crystal & symmetry & functional & directionally averaged resistivity–mean free path product [10⁻¹⁶ Ω m²] & ρ$_{0λ}$ within the basal plane [10⁻¹⁶ Ω m²] & c-axis resistivity–mean free path product [10⁻¹⁶ Ω m²] & polycrystalline Poisson's ratio ν (Hill average) & isotropic aggregate V$_{P}$ [km/s] & transverse sound velocity v$_{t}$ of the polycrystalline aggregate [km/s] \\
\hline
RuIrAgMo & P3m1 & DFT-PBEsol & 7.643 & 6.165 & 14.68 & 0.332 & 5.176 & 2.598 \\
Al1 Ir1 Ti1 & No. 107 & DFT-r2SCAN & 15.04 & 15.58 & 14.08 & 0.295 & 5.426 & 2.925 \\